Crystal & System & Method & Remark & Result \\
\hline
Si(100)-(2×1), with one H on each dimer atom & etch step (*Si)2(*SiH)SiH + H(g) → (*Si)(*SiH)SiH2 + *Si (H• breaking the Si-Si back bond; doped with As; As in place of a subsurface Si, two bonds from the site), 1.18 nm² cell & rev-vdW-DF2//r2SCAN+rVV10 & not checked against measurements; a state is metallic, and so sensitive to the k-mesh; for very heavy doping, and the dopant's effect is uncertain by about 0.1 eV & ΔE (separated reactants → product) -1.93 eV \\
Ge(001)-(2×1):H at an in-plane strain of +1.5% & reaction H* + H* → H2(g) (recombinative desorption) with one atom from each of two neighbouring top atoms that aren't dimerised (GeH-H and GeH-H), 2.64 nm² simulation cell & rev-vdW-DF2//r2SCAN+rVV10 & not checked against measurements & reaction energy including product desorption -0.11 eV; reaction energy, final state = products on the surface before desorption -0.13 eV; desorption energy of the gaseous product 0.02 eV \\
bare Ru(0001) surface & reaction [C6H17N2Si]* + Hf(MeCp)2Me(OMe) → Me* + [C6H17N2Si]Hf(MeCp)2(OMe)* (Hf(MeCp)2Me(OMe) = methoxo(methyl)bis(methylcyclopentadienyl)hafnium) at a full inhibitor layer of bis(dimethylamino)dimethylsilane (bound by SiMe2(NMe2)2 → SiC6H17N2* + ½ H2; 1.9 per nm²), 1.57 nm² periodic slab model & optB88-vdW//r2SCAN+rVV10 & not checked against measurements & reaction energy from the separated reactants to the adsorbed products 0.40 eV \\
H-covered (000$\bar{1}$) surface of GaN & reaction H* + H* → H2(g) (recombinative desorption) at two neighbouring top atoms (N-H and N-H), θ(H) = 3/4, in-plane cell area 1.05 nm² & rev-vdW-DF2//r2SCAN+rVV10 & not checked against measurements; its electronic state is in doubt & reaction energy, final state = products on the surface before desorption 4.72 eV; desorption energy of the gaseous product 0.06 eV \\
reaction H2* → 2 H* on Si-terminated C54-TiSi2(111) precovered with 8.8 Si per nm² & periodic surface cell of 1.36 square nanometres & optB88-vdW//rev-vdW-DF2 & not checked against measurements & ΔE$_{rxn}$ (species adsorbed separately) -0.32 eV \\
amorphous HfO2 with 6.7 OH per nm² & reaction O-H* + HfCp2Me2 → O-Hf(C5H5)2Me* + CH4 (HfCp2Me2 = bis(cyclopentadienyl)dimethylhafnium) at a full inhibitor layer of acetylacetone (enol) (bound by Hacac + OH* → C5H7O2* + H2O; 3.3 per nm²), 1.19 nm² cell & optB88-vdW//r2SCAN+rVV10 & not checked against measurements; a surface atom is drawn up, over an unknown barrier; one patch of a glass that a learned potential made & overall energy change of reaction from isolated reactants to isolated products -0.65 eV \\
bare TiN(100) & reaction [C4H9S]* + MoF6 → F* + [C4H9S]MoF5* at a full inhibitor layer of butanethiol (bound by BuSH → C4H9S* + ½ H2; 5.6 per nm²), 1.78 nm² cell & rev-vdW-DF2//r2SCAN+rVV10 & not checked against measurements; in the adsorbed product the ligand only bridges to the surface; other bonds change too; the reference layer relaxed to a lower form & reaction energy from the separated reactants to the adsorbed products -0.45 eV \\
surface dissociation step AlHF$_2$* + * → AlHF* + F* on Al/Ni-terminated NiAl(110) & - & optB88-vdW//rev-vdW-DF2 & this method puts whole depositions too far uphill & ΔE$_{rxn}$ (species adsorbed separately) 0.86 eV \\
SiHI$_2$* -> SiHI* + I* on δ-Ni$_2$Si(100) with Ni termination, in the b < a < c setting & - & RPBE//rev-vdW-DF2 & not checked against measurements & ΔE$_{rxn}$ (species adsorbed separately) -0.43 eV \\
otherwise H-covered Si(001)-2×1 & reaction SnCl4(g) → SnCl3* + Cl* (dissociative adsorption) at neighbouring atoms of two dimers in one row (bare Ge and bare Ge), 2.36 nm² cell & r2SCAN+rVV10 & not checked against measurements & reaction energy ΔE, separated reactants → product -2.78 eV \\
MoO(C$_2$H$_4$)Cl$_3$* dissociation into MoOCl$_3$* and C$_2$H$_4$* on Mo(110) & - & r2SCAN+rVV10//rev-vdW-DF2 & this method puts whole depositions too far uphill & ΔE$_{rxn}$ (species adsorbed separately) -0.97 eV \\
amorphous Ta2O5 with 4.7 OH per nm² & reaction O-H* + RuCpEt(CO)2 → O-RuEt(CO)2* + CpH (RuCpEt(CO)2 = dicarbonyl(cyclopentadienyl)(ethyl)ruthenium), 1.27 nm² cell & r2SCAN+rVV10 & not checked against measurements; one patch of a glass that a learned potential made; the slab has a lower form & reaction energy from the separated reactants to the adsorbed products -0.26 eV; overall energy change of reaction from isolated reactants to isolated products 0.83 eV; desorption energy of the gaseous by-product 1.09 eV \\
reaction W((CH3)3CN)2(N(CH3)2)2* + O* → W(CH3C(CH2)(CH3)N)((CH3)3CN)(N(CH3)2)2* + OH* on W(110) & - & rev-vdW-DF2 & this method puts whole depositions too far uphill & ΔE$_{rxn}$ (species adsorbed separately) 0.61 eV \\
amorphous As$_2$Se$_3$ network & reaction As-As + H2O → As-OH + H-As of one molecule with one As-As bond, at one 2.57 Å bond picked as typical, with the attacked As bonded to 2 Se and 1 As, and the leaving As to 2 Se and 1 As at angles of 96° and 97° to the bond & r2SCAN on r2SCAN+rVV10 geometries & the same calculation in r2SCAN+rVV10 missed its lab check on reaction energies; a learned potential made the glass & reaction energy relative to the gas-phase molecule and the pristine glass (negative = exothermic) 0.91 eV \\
reaction Sc(CH3)Cp2* + H* → ScCp2* + CH4* on Al/Sc-terminated Al3Sc(111) & - & rev-vdW-DF2 & this method puts whole depositions too far uphill & ΔE$_{rxn}$ (species adsorbed separately) -0.24 eV \\
the reaction SiH2N(C(CH3)(NCH3))(CH3)* → Me-amd* + SiH2* on Si-terminated MnP-type RhSi(011) (axes b < a < c) & Me-amd: N,N'-dimethylacetamidinate & rev-vdW-DF2 & not checked against measurements & ΔE$_{rxn}$ (species adsorbed separately) 0.17 eV \\
BPSG with an atomic ratio B:P:Si = 3:2:14 (modeled as Si$_{28}$B$_6$P$_4$O$_{75}$) & reaction B-O + H2O → B-OH + H-O of one molecule with one B-O bond, single representative site, bond length 1.38 Å, bond angle 142° at the leaving O, nearest neighbors 3 O for the attacked B and 1 B and 1 P for the leaving O & r2SCAN on r2SCAN+rVV10 geometries & the same calculation in r2SCAN+rVV10 missed its lab check on reaction energies; the glass is a bond-switching model & reaction energy relative to the gas-phase molecule and the pristine glass (negative = exothermic) -0.20 eV \\
bare Cu(111) surface & reaction [C11H19O2]* + Ru(tmm)(CO)3 → [C11H19O2]Ru(tmm)(CO)2* + CO (Ru(tmm)(CO)3 = tricarbonyl(trimethylenemethane)ruthenium) at a full inhibitor layer of 2,2,6,6-tetramethyl-3,5-heptanedione (enol) (bound by Hthd → C11H19O2* + ½ H2; 1.3 per nm²), 1.48 nm² periodic slab model & optB88-vdW//r2SCAN+rVV10 & not checked against measurements & reaction energy from the separated reactants to the adsorbed products 0.59 eV; overall energy change of reaction from isolated reactants to isolated products 1.08 eV \\
NH decomposition (NH* → H* + N*) over Ir(111) already covered by 7.8 NH per nm² & periodic surface cell of 1.03 square nanometres & RPBE//rev-vdW-DF2 & not checked against measurements & ΔE$_{rxn}$ (species adsorbed separately) -0.02 eV \\
OH-covered a-InGaZnO$_4$ with 6.9 OH nm⁻² & reaction O-H* + O-SiH2(NHtBu)* → (O)2SiH2* + tBuNH2 (later ligand exchange; following O-H* + SiH2(NHtBu)2 → O-SiH2(NHtBu)* + tBuNH2; the grafted Si is bonded to one O of the surface), 1.16 nm² simulation cell & ωB97M-V//r2SCAN+rVV10 & not checked against measurements; may be largely strain; one patch of a glass that a learned potential made & reaction energy, final state = products on the surface before desorption 0.56 eV \\
the reaction TaCl2* → TaCl* + Cl* on Si-terminated TaSi2(10-12) & - & r2SCAN+rVV10//rev-vdW-DF2 & this method puts whole depositions too far uphill & ΔE$_{rxn}$ (species adsorbed separately) -0.21 eV \\
the reaction TiI3* → TiI2* + I* on Al-terminated γ-TiAl(110) & - & optB88-vdW//rev-vdW-DF2 & this method puts whole depositions too far uphill & ΔE$_{rxn}$ (species adsorbed separately) 0.19 eV \\
amorphous Al$_2$SiO$_5$ network & reaction Al-O + H2O → Al-OH + H-O of one molecule with one Al-O bond, one bond chosen as representative, 1.8 Å long, coordination 4 O at the attacked Al and 3 Al at the leaving O, angles to the bond at that O 123° and 127° & r2SCAN on r2SCAN+rVV10 geometries & the same calculation in r2SCAN+rVV10 missed its lab check on reaction energies; a learned potential made the glass; other bonds change too; the search is unsure in glasses with a metal; the attacked bond doesn't fully break & reaction energy relative to the gas-phase molecule and the pristine glass (negative = exothermic) 1.05 eV \\
bare tetragonal SrTiO3(001), TiO2-ended & etch step SF4(g) → F (on 1 Ti) + SF3 (on 1 O and 1 Ti) (SF4 breaking its S-F bond), 1.21 nm² cell & ωB97M-V//r2SCAN+rVV10 & not checked against measurements & ΔE$_{rxn}$ (separated reactants → product) -1.94 eV \\